| Formula | Space group | System | Theory | Energy of formation [eV per atom] |
|---|---|---|---|---|
| TiGaGe | I41/amd | no spin | r²SCAN | -0.45 |
| antiperovskite CdNi₃N | - | - | r²SCAN | -0.10 |
| orthorhombic BaGe (barium monogermanide) | P2₁2₁2₁ | - | GGA-PBE | -0.56 |
| CuSnTa2Se4 | R3m | - | r²SCAN | -0.60 |
| rhombohedral Y₂SiBr₂ | R3̄m | - | r2SCAN+rVV10 | -1.60 |
| tetragonal intermetallic Ti₂AgAl | P4/mmm | - | optB86b-vdW | -0.17 |
| rhombohedral actinium hafnium fluoride AcHfF₇ | R3 | - | r²SCAN | -4.25 |
| hexagonal ordered Zr₂.₂₅Ti₀.₇₅Al | P6̄m2 | - | r²SCAN | -0.27 |
| monoclinic Hg₃K₂Ge₂Te₈ | C2 | - | r2SCAN+rVV10 | -0.38 |
| hexagonal cesium lutetium oxide CsLuO₂ | P6₃/mmc | - | r²SCAN | -2.86 |
| tetragonal intermetallic FeNiPt₂ | I4/mmm | - | r²SCAN | -0.29 |
| hexagonal Os₃Mn₃Si₂P | P6̄2m | - | r²SCAN | -0.38 |